Computed values

## (Ba, F) co-doped rutile TiO2 with 1 Ba replacing Ti and 2 F replacing O in 8 formula units, stress-free orthorhombic cell (Imm2), most stable ordering examined
HSE06 on r2SCAN+rVV10 geometries results
remark: not checked against measurements; the rutile cell is partly reconstructed
calculated bandgap energy: 4.07 eV

## amorphous In-Ga-Zn oxide (In:Ga:Zn = 3:1:1), Ga atom (neighbours O at 1.83, 1.86, 1.86, 1.93 and 2.15 Å; nearest metal Zn at 2.80 Å; 2.6 Å from the defect) at interstitial H (charge +1; as a hydroxyl; nearest metals Ga at 2.6 Å, In at 2.6 Å, In at 2.6 Å, In at 3.0 Å and Zn at 3.2 Å)
LAK ΔSCF on r2SCAN geometries results
remark: not checked against measurements; a learned potential made the glass; without the cell's charged background, about 0.2 eV higher per unit of positive charge
ΔBE(Ga 2p) relative to the Ga mean in the defect-free film: 0.28 eV

## monoclinic HfO2 [P21/c], interstitial H next to interstitial H, net spin 0 μB at charge 0 and 1 μB at charge -1
r2SCAN results
remark: one charge is never the lowest (negative U); one vibration describes it poorly; one charge would lose its carrier to a band; such barriers missed their lab check, and real ones can be far lower
classical e⁻ capture barrier (CCD curve crossing, q_initial = 0): 0.63 eV

## gaseous MnF4, name: manganese tetrafluoride
binary-encounter-Bethe (BEB) theory on Hartree-Fock orbitals with an ωB97M-V threshold results
remark: not checked against measurements; its ionization threshold is unsure; Hartree-Fock's electronic state may differ from DFT's
Maxwellian-averaged ionization rate coefficient at an electron temperature of 2 eV: 7e-18 m³/s
Maxwellian-averaged ionization rate coefficient at an electron temperature of 3 eV: 1.4e-16 m³/s
Maxwellian-averaged ionization rate coefficient at an electron temperature of 5 eV: 2e-15 m³/s
Maxwellian-averaged ionization rate coefficient at an electron temperature of 10 eV: 2e-14 m³/s

## CH3CH2CH2C(ads) on Rh(111)
RPBE//rev-vdW-DF2 results
remark: the same calculation in rev-vdW-DF2 missed its lab check
E_f (vs. CH4(g), H2(g)): 3.28 eV

## amorphous phase of In-Ga-Zn-O with 2:1:2 cation stoichiometry, In atom (with a share of the trapped electrons; neighbours O at 2.10, 2.14 and 2.14 Å; nearest metal Zn at 2.54 Å; 4.03 Å from the defect) at interstitial H (charge -1; as a hydroxyl; nearest metals Zn at 2.4 Å, In at 2.5 Å, Zn at 2.7 Å, Zn at 2.7 Å and In at 2.9 Å)
HSE06 ΔSCF on r2SCAN geometries results
remark: not checked against measurements; a learned potential made the glass; metals trap two of the electrons, and in HSE06 such forms are almost never as stable as charge +1; includes a lasting rearrangement of the glass; without the cell's charged background, about 0.2 eV higher per unit of positive charge
ΔBE(In 3d) relative to the In mean in the defect-free film: -0.58 eV

## dissociative electron capture by AlCl(NH2) in the gas phase giving AlCl + NH2⁻
ωB97M-V//ωB97X-D3(BJ) results
remark: not checked against measurements
thermochemical onset at 0 K: 1.63 eV

## wurtzite Al0.75Sc0.25N with Be on 4.17% of the cation sites and O on 4.17% of the anion sites, stress-free, one quasi-random Al34Sc12Be2N46O2 cell, uniform polarization reversal through the layered hexagonal structure
r2SCAN+rVV10 results
remark: not checked against measurements
energy barrier to polarisation reversal, ΔEb: 123.4 meV per formula unit
relative energy of the reversed state (initial state = 0, dopants not redistributed): 6.4 meV per formula unit
spontaneous polarisation along c, taken as half the switched charge: 114.9 μC/cm2

## InGaZnO4 in the amorphous state, O atom (bonded to 1 In, 1 Ga and 2 Zn; 3.25 Å from the defect) at interstitial H (charge -1; as a hydroxyl; nearest metals In at 2.5 Å, Ga at 2.6 Å, Ga at 2.7 Å, In at 2.8 Å and Ga at 2.9 Å)
HSE06 on r2SCAN geometries results
remark: such values missed their lab check; a learned potential made the glass; metals trap two of the electrons, and in HSE06 such forms are almost never as stable as charge +1
nuclear quadrupole coupling constant C_Q of ¹⁷O: 2.54 MHz

## gas-phase dissociation Al(C5Me5)Me2⁺ → AlMe2⁺ + C5Me5
ωB97M-V//ωB97X-D3(BJ) results
remark: not checked against measurements
ΔE of dissociation at 0 K: 2.43 eV

## loss of one Cl atom from adsorbed AlCl3 to the surface, forming AlCl2* and Cl*, on Al-terminated Al3Ta(110)
rev-vdW-DF2 results
remark: this method missed its lab check
barrier height from the adsorbed reactant to the transition state: 0.54 eV
ETS relative to the gas-phase reactant: -1.78 eV

## gaseous CoOCl2, name: dichlorooxocobalt
ωB97M-V//ωB97X-D3(BJ) results
GS spin multiplicity: 4

## In-Ga-O in the amorphous phase (In:Ga at. ratio 3:1), O atom (neighbours Ga at 1.82 Å (which has 4 O), Ga at 1.91 Å (5 O), In at 2.15 Å (6 O)), defect-free quenched configuration #4
HSE06 ΔSCF on r2SCAN geometries results
remark: not checked against measurements; a learned potential made the glass
ΔBE(O 1s) relative to the O mean in the defect-free film: -0.33 eV

## wet-etch step in which aqueous F⁻ breaks the Ge-H bond of the germanium model cluster Ge(GeH3)2(OH)-H, 3 additional explicit water molecules, 1 M etchant, associative pathway, not the lowest path found
ωB97M-V/SMD//B3LYP-D4 results
remark: this method missed its lab check; rough, as a constrained structure stands in for a saddle; ωB97M-V's barriers for Ge and SiGe are far above those from measured etch rates
Gibbs free energy barrier at 25 °C (largest rise from the reactants or any preceding minimum): 151.4 kJ mol⁻¹

## diamond cubic silicon [Fd-3m, No. 227], oxygen–nitrogen complex (O(i)–N(i)), charge -1, Cs symmetry, atom: the defect's N, with 3 Si as neighbours
r2SCAN results
Einstein frequency along the stiffest axis (all other atoms fixed): 879 1/cm
single-atom vibrational frequency along the axis of intermediate stiffness with all other atoms frozen: 701 1/cm
lowest vibrational wavenumber from the single-atom partial Hessian (all other atoms frozen): 286 1/cm

## SiOCH, modeled as methylated amorphous SiO2 with 2.8 Si-CH3 and 1.4 OH per nm², reaction OH* + CF3C2H4SH → C3H4F3S* + H2O, 1.45 nm² slab cell, gas phase at 10 Pa
transition-state theory on ωB97M-V//r2SCAN+rVV10 results
remark: not checked against measurements; one patch of a glass that a learned potential made; the slab may have a lower form
Arrhenius activation energy for desorption of the gaseous product at 250 °C: 0.23 eV
log10 of the first-order rate constant for desorption of the gaseous product in s⁻¹ at 250 °C: 12.2

## Al(C2H5)2 + TiI4 → Al(C2H5)2I + TiI3 reaction with all species adsorbed on Al-terminated Al3Ti(110)
RPBE//rev-vdW-DF2 results
remark: this method puts whole depositions too far uphill
reaction energy at infinite separation of the adsorbed species: 0.03 eV

## orthorhombic Zn5Rb2Sb4 [Cmcm, No. 63], r²SCAN geometry, b < a < c setting
r2SCAN + SOC + Boltzmann transport with a constant mean free path results
remark: not checked against measurements; without dispersion, so weakly bound layers or chains may lie too far apart; its Fermi surface is small, so slight doping could change this greatly; it has a gap, or nearly one, in some functional, so may be no metal
relative resistivity change in a transverse magnetic field (orbital effect, averaged over three axes, B times mean free path of 100 T nm): 4.3 %
relative resistivity change in a transverse magnetic field (orbital effect, averaged over three axes, B times mean free path of 1000 T nm): 200 %
orbital Δρ/ρ (B ∥ I, three-axis average, Bℓ = 100 T nm): 0.23 %
orbital Δρ/ρ (B ∥ I, three-axis average, Bℓ = 1000 T nm): 1.7 %

## gas-phase reaction In(iPr)3 → InH(iPr)2 + propene
transition-state theory on ωB97M(2)//PBE0-D3(BJ) results
remark: not checked against measurements
base-10 logarithm of the high-pressure limiting rate constant (in s⁻¹) at 200 °C: -3.7
base-10 logarithm of the high-pressure limiting rate constant (in s⁻¹) at 300 °C: -0.9
base-10 logarithm of the high-pressure limiting rate constant (in s⁻¹) at 400 °C: 1.1

## hydroxylated α-Al2O3(0001) with 15.3 bridging OH/nm², reaction O-H* + O-SiH2(NEt2)* → (O)2SiH2* + HNEt2 (later ligand exchange; following O-H* + SiH2(NEt2)2 → O-SiH2(NEt2)* + HNEt2; the grafted Si is bonded to one O of the surface), surface cell area 1.37 nm²
transition-state theory on HSE06-D3(BJ)//r2SCAN+rVV10 results
remark: r2SCAN+rVV10 missed its lab check on barriers; a higher saddle may lie on the way
base-10 logarithm of the barrier-crossing rate constant in s⁻¹ at 100 °C: 2.6
base-10 logarithm of the barrier-crossing rate constant in s⁻¹ at 200 °C: 4.6
base-10 logarithm of the barrier-crossing rate constant in s⁻¹ at 300 °C: 5.9
base-10 logarithm of the barrier-crossing rate constant in s⁻¹ at 400 °C: 6.8

## gas-phase dissociation AsH2(tBu) → AsH(tBu) + H
CCSD(T)//ωB97X-D3(BJ) results
remark: not checked against measurements
D_0: 3.12 eV

## asymmetric 80° (1 0 1)/(1 -1 0) bicrystal boundary in NiSi (MnP prototype)
r2SCAN results
largest interstitial void radius (void center to nearest nucleus): 2.20 angstrom

## SiO2 on the polar faces of 4H-SiC (model 4), added F atom (bonded to 1 C at 1.39 Å; 0.5 Å into the amorphous SiO2 from the interface at the Si face (0001) of 4H-SiC) at a C dangling bond (backed by three C, a C on a Si site of the top layer) with added F (charge 0; 0.2 Å into the 4H-SiC from the interface at the Si face (0001) of 4H-SiC) in a stack
PBEsol ΔSCF on HSE06 geometries results
remark: atoms' shifts narrowly missed their lab check; one small model of the interface
F 1s CEBE (zero at EV of 4H-SiC, scale calibrated to one measured line): 684.72 eV

## RuO4 adsorbed on a free monolayer of WSe2, coverage 0.66 per nm², intact
r2SCAN+rVV10 results
remark: the gap nearly closes, so it's sensitive to the cell and method
shortest non-bonded adsorbate Ru to surface Se distance: 3.81 angstrom
largest-magnitude change in Ru-O bond length on adsorption (signed): 0.009 angstrom

## gaseous TiBr4, name: titanium tetrabromide
ωB97M-V//ωB97X-D3(BJ) results
remark: not checked against measurements
adiabatic ionization potential: 10.32 eV

## second transition state in the aqueous cleavage of the In-O bond of In(OH)2(H2O)-OIn(OH)2(H2O) (a cluster model of In2O3) by acetic acid, 3 further explicit waters, etchant at 1 mol/L, a path on which the metal first binds the new group; at this point: In-O forms and In-O breaks
B3LYP-D4/C-PCM results
r(In–O_leaving): 2.895 angstrom
imaginary frequency magnitude: 90 1/cm
In-O distance (forming bond): 2.322 angstrom
angle of the bond being formed to the leaving-group bond: 142 °

## Sc-doped rocksalt GaN with 41.7% of the cation sites substituted, stress-free, Ga28Sc20N48 SQS supercell, one configuration
r2SCAN results
remark: the same calculation in r2SCAN+rVV10 missed its lab check
relative energy (wurtzite phase = 0): 250.6 meV per formula unit

## reaction of adsorbed TiF4 with adsorbed AlCl3 to give adsorbed AlCl3F and adsorbed TiF3 on Al-terminated γ-TiAl(110)
harmonic transition-state theory on RPBE//rev-vdW-DF2 results
remark: may include the slab's own magnetism
log10 of the site-normalized backward rate constant in s⁻¹ at unit coverages, 300 °C: 11.4

## gaseous thiophene⁺, doublet, cation of: thiophene
ωB97X-D3(BJ) results
C–H bond length: 1.082 angstrom
smallest carbon-carbon bond distance: 1.370 angstrom
maximum C-C bond length: 1.420 angstrom
C–S bond length: 1.705 angstrom

## Ag-for-Nb substitution in amorphous NbN, mean of the per-site values
RPBE on r2SCAN geometries results
remark: not checked against measurements; a learned potential made the glass
substitution energy relative to bulk Ag and bulk Nb: 3.21 eV

## CH2NH2(ads) → CH2NH(ads) + H(ads) on the Mo(321) surface
harmonic transition-state theory on optB88-vdW//rev-vdW-DF2 results
remark: the same calculation in rev-vdW-DF2 missed its lab check on barriers
log10(kf/s⁻¹) at 200 °C: 3.2
log10(kf/s⁻¹) at 300 °C: 4.8
log10(kf/s⁻¹) at 400 °C: 6.0
log10 of the site-normalized backward rate constant in s⁻¹ at unit coverages, 300 °C: -2.5

## bare ruthenium(0001), tetrakis(ethylmethylamido)hafnium adsorbed, 1.01 nm² slab cell, gas phase at 10 Pa
transition-state theory on r2SCAN+rVV10 results
remark: crowded by its periodic images
base-10 logarithm of the equilibrium fractional coverage of the intact adsorbate at 250 °C, without reactions: 0.0